DFT results

crystal & symmetry & case & functional & remark & calculated direct gap E_g,dir [eV] & measured \\
\hline
CoAsTe & P213 & (001) surface, 8.9 Å film & r²SCAN+rVV10 & - & 0.339 & - \\
PbSnSSe & R3m & (11-20) surface, 6.3 Å film & r²SCAN+rVV10 & doubtful: the cells may differ in a second way, such as a distortion that only some of them made, so their differences needn't come from the stated change & 0.704 & - \\
vacancy-ordered double perovskite Cs₂SnBr₆ (111) surface & - & slab thickness = 12.5 Å & r²SCAN+D3(BJ) & - & 2.046 & - \\
InAl₄N₂P₃ & R3m & - & r²SCAN+rVV10 & - & 0.180 & - \\
Ga₂Al₃As₃Sb₂ & Imm2 & - & HSE06 & - & 1.398 & - \\
Ca₂CdSb₂ (001) surface & Pnma & slab thickness = 8.7 Å & HSE03 & - & 0.844 & - \\
Li₂O (001) surface & P4₂/mnm & slab thickness = 9.2 Å & HISS & - & 5.117 & - \\
CdZn₂STe₂ (100) surface & I4̄m2 & slab thickness = 6.3 Å & rMS-RPBEl & - & 1.323 & - \\
ZrPbO₄ & I4₁/a & - & r²SCAN & - & 2.047 & - \\
TlInF3 & C2/m & (110) surface, 16.7 Å film & HSE06 & - & 3.431 & - \\
Ba₂TiSe₄ (100) surface & I4/mmm & slab thickness = 12.3 Å & v2-sregTM & doubtful: the gap is so narrow that the bands may be crossed or inverted & 0.361 & - \\
CsYbI3 & Pnma & (100) surface, 8.6 Å film & HSE12 & 4f levels left out & 4.920 & - \\
Ga₂PAs (010) surface & P2₁/m & slab thickness = 17.6 Å & HSE06 & - & 1.380 & GaP0.5As0.5 (alloy, F-43m): smallest direct gap = 2.04 eV (polycrystal, 1e+17 carriers per cm³, 300 K, electroreflectance) \\
YInO₃ (001) surface & Pnma & slab thickness = 5.5 Å & HSE06 & - & 3.389 & - \\
KScSe₂ (112̄0) surface & R3m & slab thickness = 13.8 Å & HSE06 & - & 2.482 & - \\
YInV2O8 & I-4m2 & (100) surface, 3.5 Å film & HISS & - & 4.608 & - \\
Ga5N2PAs2 & R3m & (11-20) surface, 3.6 Å film & HSE06 & - & 2.880 & - \\
RaCd₂As₂ (112̄0) surface & P3̄m1 & slab thickness = 9.1 Å & HSE06 & - & 0.910 & - \\
Ag₂HgGeS₃Se & Cm & - & HISS+SOC & - & 1.478 & - \\
CsPbTlBr6 & P312 & (11-20) surface, 11.3 Å film & r²SCAN+rVV10 & - & 1.873 & - \\
LuCuZnAs2 & P3m1 & (11-20) surface, 8.1 Å film & r²SCAN & - & 0.959 & - \\
tetragonal BiOCl & P4/nmm & sheet, 2 layers & rev-vdW-DF2 & - & 3.129 & bulk BiOCl (P4/nmm): smallest direct gap = 3.5 eV (298 K, optical absorption) \\
Cd₂ZnTe₃ (010) surface & Cc & slab thickness = 6.7 Å & HSE06 & - & 2.363 & - \\
LiAg₃Cl₄ (100) surface & I4̄2m & slab thickness = 5.8 Å & HSE06 & - & 3.999 & - \\
CdSn₄Se₅ (100) surface & I4/m & slab thickness = 14.0 Å & HSE06 & doubtful: the cells may differ in a second way, such as a distortion that only some of them made, so their differences needn't come from the stated change & 1.069 & - \\
In₃AlN₃P (010) surface & Cm & slab thickness = 7.1 Å & HSE06 & - & 1.255 & - \\
HfPt₂S₆ & R3̄ & 2D sheet, 3L & rVV10 & - & 1.294 & - \\
ScNbCo2Sb2 & Pmn21 & (010) surface, 8.4 Å film & HSE06 & - & 0.536 & - \\
W₂S₃Te & Cm & - & r²SCAN-L & - & 1.469 & - \\
RbScS₂ (112̄0) surface & R3̄m & slab thickness = 9.5 Å & HISS & - & 3.230 & - \\
InAlBP₃ & P3m1 & - & GW (G0W0 from r²SCAN) & - & 0.951 & - \\
Ga₃As₂Sb (110) surface & Cmc2₁ & slab thickness = 8.1 Å & LDA & - & 1.276 & - \\